Crystal  Space group  Case  Theory  Mean atomic volume [Å³ per atom]
AlBP2  P1  P1 order  PBE+D3  15.9